First-principles data

| Formula | System | Functional | Remark | Result |
|---|---|---|---|---|
| H2O on O-precovered Ru(0001) (11.8 O/nm²) | 1.02 nm² cell | RPBE//rev-vdW-DF2 | the same calculation in rev-vdW-DF2 missed its lab check on clean surfaces; the layer rearranges into a higher form than its reference, and a lower one may exist | ΔE_ads (negative for stable adsorption) -0.62 eV; adsorption energy difference from the bare surface (positive if weaker) -0.45 eV |
| Hf(NEtMe)4 adsorbed on amorphous SiO2 with 4.1 OH per nm² | coverage 0.69 per nm², intact | HSE06-D3//r2SCAN+rVV10 | the same calculation in r2SCAN+rVV10 missed its lab check; one small patch, and a learned potential made the glass; the surface is metastable, as it has a lower form; at best metastable, as a reacted form is lower in r2SCAN+rVV10 | binding energy to the surface (negative if bound) -1.56 eV |